Calculated properties

compound, space group, method, remark, net spin moment [Bohr magnetons per atom]
MoSn8Ga7F40, #2, DFT-r2SCAN, the magnetic order is undecided, 0.1
melilite-type Be2La2GeO7, -, DFT-r2SCAN, -, 0.0
NaPr2MnTi2O9, P1, r²SCAN+U, 4f moments left out, 0.0
Co4HoTb, #216, DFT-r2SCAN, 4f moments left out, 0.7
Ga3IrN20O56, #1, r²SCAN+rVV10, the magnetic order is undecided, 0.0
body-centered cubic Ag3PO4, -, HSEsol, -, 0.0
InCdAsS, #31, DFT-r2SCAN, -, 0.0
Ga4Pd6Y, #187, DFT-r2SCAN, -, 0.0
Rb2MnTe2, Ibam, DFT-r2SCAN, -, 0.0
Ga6Ge5, #167, DFT-r2SCAN, -, 0.0
Os4Na3O12, #204, r²SCAN+rVV10, -, 0.0
Y6C2N, #12, r²SCAN+D4, -, 0.1